Relaxed structures from a DFT study of a free-standing 1.14 nm thick (111) film of TaN (Fm-3m); 9 atomic layers, both faces Ta-terminated

They can include metastable forms, forms that only their symmetry keeps from distorting, and reference structures, such as a clean host or a free molecule. Many lattices were held, and may come from another functional.

A film (4 N and 5 Ta atoms), relaxed in PBEsol:
9
Lattice="3.111 0 0 1.5555 2.6942 0 0 0 25.2" pbc="T T F"
Ta 1.556 0.898 7.657
N 3.111 1.796 8.802
Ta 0 0 10.029
N 1.556 0.898 11.293
Ta 3.111 1.796 12.6
N 0 0 13.907
Ta 1.556 0.898 15.171
N 3.111 1.796 16.398
Ta 0 0 17.543

A film (4 N and 5 Ta atoms), relaxed in r2SCAN:
9
Lattice="3.111 0 0 1.5555 2.6942 0 0 0 25.2" pbc="T T F"
Ta 1.556 0.898 7.586
N 3.111 1.796 8.758
Ta 0 0 9.98
N 1.556 0.898 11.261
Ta 3.111 1.796 12.6
N 0 0 13.939
Ta 1.556 0.898 15.22
N 3.111 1.796 16.442
Ta 0 0 17.614
